Calculated properties

## In3SbS4 in P21/m
r2SCAN+rVV10 results
D_calc: 4.66 g/cm^3
energy above the convex hull of competing phases: 47 meV per atom
E_coh: 3.50 eV per atom

## potassium hexafluoroantimonate in Fm3̄m
a learned potential, harmonic, on a structure that the potential relaxed and DFT didn't results
lowest Γ-point optical phonon frequency from a machine-learned potential (negative if imaginary): -19 cm^-1
highest Γ-point phonon frequency without LO-TO splitting (machine-learning potential): 674 cm^-1
lowest phonon frequency at cell-doubling wavevectors from a machine-learning potential (negative if imaginary): -17 cm^-1
most negative phonon frequency (MLIP, 0 if no imaginary modes): -19 cm^-1
highest phonon wavenumber calculated with a machine-learning force field: 710 cm^-1

## calcium aluminum phosphide (CaAl₅P₃) in R3m
r2SCAN meta-GGA results
D_calc: 2.25 g/cm^3
energy above the convex hull of competing phases: 160 meV per atom
E_coh: 3.87 eV per atom
D(E_F): 0.07 per eV per atom

## Cu₅AlO₃S in Pca2₁
r2SCAN+rVV10 results
V/N: 12 Å3/atom

## Y2PtO5 in P-1
the learned potential PET-MAD, at its own relaxed structure and not DFT's results
MLIP-relaxed volume: 15.42 Å3/atom
E_f (MLIP energies, MLIP-relaxed geometries): -2.495 eV per atom
energy relative to competing phases from a machine-learning potential at its own optimized geometries: 278 meV per atom

## HfTe in R-3m
the learned potential PET-MAD, at its own relaxed structure and not DFT's results
MLIP-relaxed volume: 28.75 Å3/atom
E_f (MLIP energies, MLIP-relaxed geometries): -0.487 eV per atom
energy relative to competing phases from a machine-learning potential at its own optimized geometries: 366 meV per atom

## calcium nickel scandium oxide (CaNiScO₄) in P2₁/c
r2SCAN+U results
D_calc: 4.53 g/cm^3
energy above the convex hull of competing phases: 46 meV per atom

## strontium copper oxide (Sr₂Cu₂O₅) in Pbam
r2SCAN meta-GGA results
shear modulus μ: 66 GPa
Young's modulus of elasticity: 167 GPa

## tin vanadium sulfide (Sn₂V₃S₆) in R3̄, (21̄1̄3) surface plane
r2SCAN meta-GGA results
remark: perhaps lowered by a distortion
surface energy: 0.4 J/m^2

## scandium oxybromide in R3̄m, (0001) surface plane
r2SCAN+rVV10 results
surface energy: 0.1 J/m^2

## Ti₂RhCu₂Ge₂Si₂ in P4/mmm
r2SCAN meta-GGA results
computed E_g: 0.0 eV

## chromium boride (Cr₅B₄) in Pnma
r2SCAN meta-GGA results
remark: the magnetic order is undecided
largest atomic magnetic moment: 1.55 μ_B
μ_0M_s: 0.00 T
absolute spin polarisation at the Fermi level: 0.00 %
ferromagnetic stabilization energy relative to the lowest competing magnetic order: 0.0 meV per magnetic atom

## Ga(C₂N₃)(CN₂) in Pnma
r2SCAN+rVV10 results
magnetization M: 0.0 μ_B/atom

## hafnium tin oxide (HfSn₃O₅) in P2₁/c
r2SCAN+rVV10 results
D_calc: 6.72 g/cm^3
energy above the convex hull of competing phases: 82 meV per atom
E_coh: 5.66 eV per atom

## barium tungsten fluoride (BaWF₈) in P2₁/c
r2SCAN meta-GGA results
D_calc: 5.35 g/cm^3
energy above the convex hull of competing phases: -34 meV per atom
E_coh: 5.02 eV per atom

## Zn2GaO3(NO3) in P-3
r2SCAN+rVV10 results
D_calc: 4.29 g/cm^3
energy above the convex hull of competing phases: 74 meV per atom
E_coh: 4.10 eV per atom

## CuFeHf2O6 in Pc
r2SCAN+U results
largest atomic magnetic moment: 3.69 μ_B
μ_0M_s: 0.00 T
ferromagnetic stabilization energy relative to the lowest competing magnetic order: -214 meV per magnetic atom

## calcium titanium telluride (CaTi₂Te₅) in P1̄
r2SCAN meta-GGA results
formation energy: -1.1 eV per atom

## barium copper gallium phosphide (BaCuGaP₂) in Imma
r2SCAN meta-GGA results
magnetization M: 0.0 μ_B/atom

## vanadium aluminum carbide (VAl₄C₄) in P2₁/m
r2SCAN meta-GGA results
formation energy: -0.2 eV per atom

## hafnium titanium nitride (Hf₂TiN₄) in P4₁22
r2SCAN meta-GGA results
computed direct band gap: 0.81 eV

## Sr2OTe in Cmcm
r2SCAN meta-GGA results
computed E_g: 2.0 eV

## lutetium manganese cobalt silicide (LuMnCoSi₂) in P4/nmm, (103) surface plane
DFT (PBEsol) results
workfunction: 4.2 eV

## intermetallic Ho₃Ta₅Os₈ in Pm3̄m
r2SCAN meta-GGA results
V/N: 17 Å3/atom